First-principles data

LaFAt2 in R3m, sheet, 4 layers | HSE06+D3 | calculated band gap 3.11 eV
Nb3Mn8In in P3m1 | r2SCAN (remark: doubtful) | density of states within about 0.4 eV of the Fermi level 0.922 states/eV per atom | spin polarisation near the Fermi level 19.33 % | largest spin moment on one atom 2.342 μB
Y6RuRh5 (010) in Cmmm, slab thickness = 7.2 Å | r2SCAN | mean distance to the nearest neighbour 2.882 Å | distance between the film's outermost nuclei 4.886 Å | shortest distance between two atoms 2.802 Å
CsK2Li3Se3O12 in Imm2 | r2SCAN (remark: doubtful: the cell's symmetry or starting geometry may have kept it from a lower structure) | volume 18.7 Å³ per atom
Zr6IrSn2 in P-62m, lead replacing tin (PbSn), 1 in every 6 substituted | LDA (remark: doubtful: it includes the strain energy of another functional's geometry) | substitution energy 0.73 eV
ordered In0.4Ga0.6As0.4Sb0.6 in Cm | r2SCAN | lattice constant a 14.31 Å | lattice constant b 4.323 Å | lattice constant c 10.59 Å
Mo2WVSe5Te3 in Pm | r2SCAN+D3(BJ) | density of states within about 0.4 eV of the Fermi level 0.389 states/eV per atom | energy of mixing from Mo3VSe5Te3 and W3VSe5Te3 in the Pm structure -3.591 meV/atom
Rb2NaMnO4 in P2_1/m, sulfur replacing oxygen (SO) (site 1 of 3), 1 in every 16 substituted | BEEF-vdW (remark: doubtful: it includes the strain energy of another functional's geometry) | substitution energy 1.87 eV
RuCu4Al5 in Cm, neutral copper-on-aluminum antisite (CuAl) (next to 5 Cu and 1 Ru), supercell of 30 atoms | r2SCAN | mean outward shift of the defect site's first shell of neighbours 0.008 Å | largest shift of a host atom 0.127 Å
GaScAlN2P in Cm | r2SCAN | mean distance from Al to its nearest neighbour 1.848 Å | mean distance from Sc to its nearest neighbour 2.127 Å
V2Ni9Ga in P4/mmm, silicon replacing gallium (Si_Ga), 1 in every 4 substituted | PBEsol | density of states within about 0.4 eV of the Fermi level 1.032 states/eV per atom | spin polarisation near the Fermi level 9.90 % | largest spin moment on one atom 0.209 μB
Y3Ag2Al7 in R-3m, zirconium replacing yttrium (ZrY) (20-fold site), 16.7% Zr substitution | r2SCAN | lattice constant a 5.516 Å | lattice constant c 26.03 Å | mean distance from the doped site to its 20 nearest neighbours 3.406 Å | change in volume per atom -1.522 %
Hf5N4 in R-3m, carbon replacing nitrogen (CN) (site 2 of 2), 1 in every 16 substituted | MACE-MPA-0 (machine-learned potential) | substitution energy 1.07 eV
Hf3Zr3CN5 in Pmm2, oxygen replacing nitrogen (ON) (site 3 of 5), 1 in every 10 substituted | r2SCAN | substitution energy -1.50 eV
TiZrO in P3m1 | BEEF-vdW | volume 14.4 Å³ per atom
AgSbS2 (silver antimony sulfide) in P4mm, (100) face, slab thickness = 8.2 Å | r2SCAN | surface energy 0.22 J/m²
CaLaSi2 (001) in Cmcm, slab thickness = 6.6 Å | r2SCAN+D3(BJ) | calculated band gap 0.00 eV
ZrWO4 in I4_1/amd | r2SCAN | density of states within about 0.4 eV of the Fermi level 0.657 states/eV per atom
ScSe2 (001) in C2/m, slab thickness = 15.7 Å | HSE06 | calculated smallest direct gap 1.973 eV
VMoP2 (10-10) in P-3m1, slab thickness = 10.9 Å | AM05 | density of states within about 0.2 eV of the Fermi level 0.649 states/eV per atom
CrRh2 (0001) in P6_3/mmc, slab thickness = 19.1 Å | HSE06 | calculated band gap 0.00 eV
Sc2CoSi2 in P4/mbm, (100) surface, 15.2 Å film | r2SCAN+rVV10 | density of states within about 0.2 eV of the Fermi level 0.688 states/eV per atom
FeIr5In4 (110) in P4/mmm, slab thickness = 8.5 Å | HSE06 | magnetic moment 0.49 μB per atom
Ca2Zn3Ge (110) in Pmc2_1, slab thickness = 7.6 Å | BEEF-vdW (remark: doubtful: it includes the strain energy of another functional's geometry) | surface energy 0.98 J/m²